Calculations on the (010) surface of NbCoP in Pnma (7.1 Å film) with DFT (LDA) (remark: doubtful: it includes the strain energy of another functional's geometry) yield a surface energy of 2.97 J/m2.

With vdW-DF-cx, we obtain for the (100) surface of LaRuIrGa2 in I-4m2 (8.7 Å film) (remark: doubtful: it includes the strain energy of another functional's geometry) a surface energy of 1.95 J/m2.

Calculations on FeTa(110) surface in Pm$\bar{3}$m, cubic (thickness t = 10.7 Å) with HISS (remark: doubtful: it includes the strain energy of another functional's geometry) yield a surface energy of 2.84 J/m2.

With DFT-PBEsol, we obtain for ZrNa$_{2}$TeO$_{6}$(11$\bar{2}$0) surface in R$\bar{3}$, rhombohedral (thickness t = 5.5 Å) a surface energy of 1.09 J/m2.

With DFT-HSE06, we obtain for MgSr$_{2}$Sb$_{2}$(110) surface in Cmc2$_{1}$, orthorhombic (thickness t = 9.2 Å) a surface energy of 0.79 J/m2.

With DFT-r2SCAN, we obtain for the (001) surface of PbSeO4 in P21/c (7.0 Å film) a surface energy of 0.29 J/m2.

Calculations on VHf$_{2}$C$_{3}$(110) surface in I4/mmm, tetragonal (thickness t = 9.0 Å) with rev-vdW-DF2 (remark: doubtful: it includes the strain energy of another functional's geometry) yield a surface energy of 1.67 J/m2.

With r2SCAN+rVV10+SOC, we obtain for AlGaAsSb(100) surface in Pmm2, orthorhombic (thickness t = 6.3 Å) (remark: doubtful: it includes the strain energy of another functional's geometry) a surface energy of 0.85 J/m2.

Calculations on Cu$_{5}$AuPt$_{6}$(010) surface in Immm, orthorhombic (thickness t = 10.9 Å) with EAM (force field) yield a surface energy of 2.61 J/m2.

Calculations on the (101) surface of Cs2Ga3 in I4/mmm (5.8 Å film) with DFT-r2SCAN yield a surface energy of 0.15 J/m2.

Calculations on orthorhombic VBaS$_{3}$(110) surface (thickness t = 17.2 Å) with DFT-HSE06 (remark: doubtful: it includes the strain energy of another functional's geometry) yield a surface energy of 0.28 J/m2.

With r2SCAN+rVV10, we obtain for the (001) surface of BaNiSi in Cmce (11.3 Å film) a surface energy of 1.35 J/m2.

With HISS, we obtain for Fe$_{2}$GdB$_{2}$(100) surface in I4/mmm, tetragonal (thickness t = 5.4 Å) (remark: doubtful: it includes the strain energy of another functional's geometry) a surface energy of 1.94 J/m2.

Calculations on ZnAgHf(11$\bar{2}$0) surface in P$\bar{6}$m2, hexagonal (thickness t = 4.5 Å) with DFT-PBEsol yield a surface energy of 1.54 J/m2.

With DFT (LDA), we obtain for Al$_{3}$Zr$_{2}$(100) surface in Fdd2, orthorhombic (thickness t = 9.6 Å) (remark: doubtful: it includes the strain energy of another functional's geometry) a surface energy of 1.99 J/m2.

With DFT-PBEsol, we obtain for AlMnSi(001) surface in P4/nmm, tetragonal (thickness t = 5.7 Å) a surface energy of 1.77 J/m2.